DFT results

formula; space group; system; method; remark; relaxed work of separation (both faces together) [J/m²]
Cu; Fm-3m; cleavage through a sheet of Sc on Cu sites in the (111) plane, 4.52 Sc per nm² or 1 per 4 primitive cells of the plane, neutral cell, cut between atomic planes 2.06 Å apart; RPBE on rescaled r²SCAN geometries; not checked against measurements; 1.894